## diamond cubic Si in Fd-3m, Se on Si's site next to interstitial O, charge 0, Cs symmetry, atom: the defect's O, with 2 Si as neighbours
r²SCAN results
∠(Si–O–Si): 153 °